Computed values

KNa3Mg4Sb4 (I4mm) by PBEsol -> polycrystalline transverse sound velocity 2.081 km/s, Θ_D (elastic) 226.6 K
FeSeS (P2/m, no. 10), 1 + 1 superlattice by PBEsol -> polycrystalline transverse sound velocity 4.225 km/s, Θ_D (elastic) 567.6 K
ordered ScZn0.5Cd0.5 (Fm-3m, no. 225) by PET-OMAD-S (machine-learned potential) -> polycrystalline transverse sound velocity 2.430 km/s, Θ_D (elastic) 299.3 K
BaLi (Pm-3m, no. 221) by PET-OMAD-S (machine-learned potential) -> polycrystalline transverse sound velocity 1.461 km/s, Θ_D (elastic) 140.3 K
GaAl2P2Sb (Cm) by PBEsol -> polycrystalline transverse sound velocity 3.292 km/s, Θ_D (elastic) 383.8 K
ordered Sr0.75Ca0.25S (Pm-3m, no. 221) by PET-MAD-S 1.6 (machine-learned potential) -> polycrystalline transverse sound velocity 3.279 km/s, Θ_D (elastic) 362.1 K
Na4H3I (Pm-3m, no. 221) by PBEsol -> polycrystalline transverse sound velocity 2.430 km/s, Θ_D (elastic) 284.9 K
FeSi-type ruthenium monosilicide by PBEsol -> polycrystalline transverse sound velocity 3.649 km/s, Θ_D (elastic) 517.1 K
ZnHg3S4 (P-43m) by PBEsol -> polycrystalline transverse sound velocity 1.646 km/s, Θ_D (elastic) 192.2 K
BAlN2 (P3m1, no. 156) by PBEsol -> polycrystalline transverse sound velocity 6.571 km/s, Θ_D (elastic) 1078 K
Ti3SiRu4 (Im-3m) by PET-OMAD-S (machine-learned potential) -> polycrystalline transverse sound velocity 3.824 km/s, Θ_D (elastic) 530.6 K
GaP (gallium phosphide), -1% biaxial strain in the (111) plane by PBEsol -> polycrystalline transverse sound velocity 3.562 km/s, Θ_D (elastic) 435.5 K [experiment: unstrained GaP (F-43m): transverse speed of sound = 3.75 km/s; unstrained GaP (zincblende, F-43m): Debye temperature = 460 K (300 K)]
ordered Rb0.5K0.5H (P4/mmm, no. 123) by PBE -> polycrystalline transverse sound velocity 2.134 km/s, Θ_D (elastic) 238.3 K
Mg3ZnO4 (I4/mmm), +3.6% biaxial strain in the (001) plane by PBEsol -> polycrystalline transverse sound velocity 4.676 km/s, Θ_D (elastic) 717.5 K
zinc blende ZnO, +2.25% biaxial strain in the (001) plane by PBEsol -> polycrystalline transverse sound velocity 2.625 km/s, Θ_D (elastic) 386.4 K [experiment: unstrained ZnO (wurtzite, P63mc): Debye temperature = 416 K (calorimetric, low-temperature limit); unstrained ZnO (zincite, P63mc): transverse speed of sound = 2.95 km/s]
ordered Mg0.75Cd0.25O (Pm-3m, no. 221) by PET-OMAD-S (machine-learned potential) -> polycrystalline transverse sound velocity 4.265 km/s, Θ_D (elastic) 641.9 K
MoWSi4 (Cmmm) by r²SCAN -> polycrystalline transverse sound velocity 4.998 km/s, Θ_D (elastic) 688.7 K
3R-silver indium oxide, +4.5% biaxial strain in the (0001) plane by PBEsol -> polycrystalline transverse sound velocity 2.084 km/s, Θ_D (elastic) 280.2 K
ordered Hf0.25Ti0.75N (Pm-3m, no. 221) by PET-OMAD-S (machine-learned potential) -> polycrystalline transverse sound velocity 4.415 km/s, Θ_D (elastic) 678.8 K
ordered KMgSb0.75P0.25 (I4mm, no. 107) by PBEsol -> polycrystalline transverse sound velocity 2.288 km/s, Θ_D (elastic) 243.6 K
wurtzite cadmium sulfide by PBEsol -> polycrystalline transverse sound velocity 1.887 km/s, Θ_D (elastic) 217.2 K [experiment: transverse speed of sound = 1.8 km/s (300 K), Debye temperature = 219 K]
ordered Na1.5Li1.5Sb (P-6m2, no. 187) by PBEsol -> polycrystalline transverse sound velocity 2.128 km/s, Θ_D (elastic) 243.0 K
LiAg3 (Pm-3m) by PBEsol -> polycrystalline transverse sound velocity 1.873 km/s, Θ_D (elastic) 248.8 K
GaBAs2 (P-4m2, no. 115), -1.2% biaxial strain in the (001) plane by PBEsol -> polycrystalline transverse sound velocity 3.538 km/s, Θ_D (elastic) 448.9 K
MgGeN2 (magnesium germanium nitride) (P3m1, no. 156), -1.5% biaxial strain in the (0001) plane by PBEsol -> polycrystalline transverse sound velocity 4.050 km/s, Θ_D (elastic) 592.8 K
CrMo (Pm-3m, no. 221) by PET-OMAD-S (machine-learned potential) -> polycrystalline transverse sound velocity 3.129 km/s, Θ_D (elastic) 441.7 K
CaPb3Te4 (Pm-3m, no. 221) by PBEsol -> polycrystalline transverse sound velocity 1.824 km/s, Θ_D (elastic) 188.2 K
Ge2SiC (P-4m2, no. 115), +3% biaxial strain in the (001) plane by PBEsol -> polycrystalline transverse sound velocity 3.953 km/s, Θ_D (elastic) 506.1 K
B2NP (P-4m2, no. 115), +3% uniaxial strain along [001] by PBEsol -> polycrystalline transverse sound velocity 8.108 km/s, Θ_D (elastic) 1284 K
ordered AlAs0.5Sb0.5 (P-4m2, no. 115), +2% biaxial strain in the (001) plane by PBEsol -> polycrystalline transverse sound velocity 2.894 km/s, Θ_D (elastic) 321.5 K
GaBPSb (P3m1) by PBEsol -> polycrystalline transverse sound velocity 3.575 km/s, Θ_D (elastic) 441.0 K
ordered In0.5Ga0.5N (R-3m, no. 166), -3% biaxial strain in the (0001) plane by PBEsol -> polycrystalline transverse sound velocity 3.968 km/s, Θ_D (elastic) 600.7 K